{"formula": "Ir at the Σ9 symmetric tilt boundary with GB plane (114) and tilt axis [1-10] in bcc Mo", "case": "solute swapped for a Mo atom 2.1 Å from the plane of the boundary, one per 0.84 nm² of boundary area", "xc": "r²SCAN", "remark": "this method missed its lab check", "segregation energy from a substitutional site in bulk Mo (negative if bound) [eV]": -0.75}